Simulation summary

## beta-Si3N4 (P63/m), P on Si's site next to P on Si's site, charge -1, spin 1/2, about C1 symmetry, nucleus: Si with 4 N at 1.73 to 1.75 Å, 2.88 Å from the atom with the most spin
r2SCAN on HSE06 geometries results
remark: this charge is never the stable one; the isotropic part lacks core polarization
²⁹Si a<sub>iso</sub>: -33.2 MHz
²⁹Si anisotropic hyperfine parameter b (with A∥ = a + 2b): -2.33 MHz

## diamond cubic silicon, boron on a lattice site adjacent to an iron interstitial defect, charge 0, spin 3/2, about C3v symmetry, nucleus: Si with 4 Si at 2.36 to 2.47 Å and 1 Fe at 2.41 Å, 2.41 Å from the atom with the most spin, mean of 3 alike
PBEsol on HSE06 geometries results
remark: the isotropic part lacks core polarization
²⁹Si a<sub>iso</sub>: -1.20 MHz
²⁹Si anisotropic hyperfine parameter b (with A∥ = a + 2b): -2.45 MHz

## 4H-silicon carbide (#186), phosphorus substituting for silicon adjacent to the silicon vacancy, 4H polytype, charge -1, spin 1, on the hexagonal site of Si and the quasi-cubic site of Si, about Cs symmetry, nucleus: Si with 4 C at 1.83 to 1.90 Å, 1.83 Å from the atom with the most spin, mean of 2 alike
PBEsol on HSE06 geometries results
remark: the isotropic part lacks core polarization
²⁹Si a<sub>iso</sub>: 10.9 MHz
²⁹Si anisotropic hyperfine parameter b (with A∥ = a + 2b): 0.11 MHz

## alpha-quartz SiO2 (P3221), Mg on Si's site next to P on Si's site, charge 0, spin 1/2, about C1 symmetry, nucleus: Si with 4 O at 1.60 to 1.65 Å, 1.65 Å from the atom with the most spin
HSE06 results
remark: HSE06, which gave the structure, may spread the hole too far; the isotropic part lacks core polarization
²⁹Si a<sub>iso</sub>: 34.1 MHz
²⁹Si anisotropic hyperfine parameter b (with A∥ = a + 2b): -0.99 MHz

## bixbyite indium oxide, nitrogen substituting for oxygen adjacent to silicon substituting for indium, charge +3, spin 1/2, on the In site with 6 O at a mean 2.19 Å, about C1 symmetry, nucleus: Si with 4 O at 1.73 to 1.82 Å and 1 N at 1.79 Å, part of the defect, 1.79 Å from the atom with the most spin
DD-PBE0 on HSE06 geometries results
remark: the isotropic part lacks core polarization
²⁹Si a<sub>iso</sub>: 32.6 MHz
²⁹Si anisotropic hyperfine parameter b (with A∥ = a + 2b): -0.18 MHz

## Si2N2O (Cmc21), O on N's site next to interstitial H, charge +1, spin 1/2, about C1 symmetry, nucleus: Si with 1 O at 1.62 Å and 3 N at 1.72 to 1.73 Å, 2.85 Å from the atom with the most spin
r2SCAN on HSE06 geometries results
remark: this charge is never the stable one; the isotropic part lacks core polarization
²⁹Si a<sub>iso</sub>: -1.39 MHz
²⁹Si anisotropic hyperfine parameter b (with A∥ = a + 2b): -0.56 MHz